Computed values

HSE06 gives Si atom adsorbed on the surface of a freestanding 1T-HfS<sub>2</sub> monolayer (remark: such values missed their lab check) a transition level above valence band (+2/+1) of 1.49 eV, a transition level below conduction band (+2/+1) of 0.69 eV, a transition level relative to the vacuum level (+2/+1) of -5.56 eV, a transition level above valence band (+1/0) of 1.75 eV, a transition level below conduction band (+1/0) of 0.43 eV and a transition level relative to the vacuum level (+1/0) of -5.31 eV.
LDA gives wz-ZnO with Zr and compensating vacancies on 4.17% and 4.17% of the cation lattice sites, respectively (stress-free, one quasi-random Zn44Zr2O48 cell, single domain) (remark: the same calculation in r2SCAN+rVV10 missed its lab check) a piezoelectric constant d33 of 15.1 pm/V, a piezoelectric constant d31 of -7.2 pm/V, a piezoelectric constant d15 of -14.4 pm/V and a piezoelectric constant d33,f of a clamped film (along c) of 6.62 pm/V.
HSE06 gives nitrogen-site carbon adjacent to nitrogen-site carbon (CN–CN) in sinoite (disilicon dinitride oxide) (charge 0, spin 1, about C1 symmetry, nucleus: C with 3 Si at 1.81 to 1.82 Å, part of the defect and with the most spin) an isotropic ¹³C hyperfine coupling a of 40.7 MHz, an axial ¹³C hyperfine coupling b (A∥ = a + 2b) of 33.0 MHz, a net spin on the atom (in its Voronoi cell) of 0.835 electrons, a net s spin on the atom (in its PAW sphere) of 0.025 electrons and a net p spin on the atom (in its PAW sphere) of 0.392 electrons.
r2SCAN molecular dynamics gives the recoil ejection of H from the surface of initially bare Si(100), with buckled dimers (p(2×2)), then modified (added HF: 6.8 per nm²) (kick along the outward normal to the H atom, which has 1 H-Si bond to the surface and lies 1.88 Å below the highest atom, 1.18 nm² cell at 0 K, one trajectory after a recoil of 3.729 eV) a magnetic moment within the H's atomic spheres (at 42.91 fs) of 0.38 μB, a magnetic moment within the H's atomic spheres (at 53.41 fs) of 0.38 μB and a magnetic moment within the H's atomic spheres (at 62.41 fs) of 0.38 μB.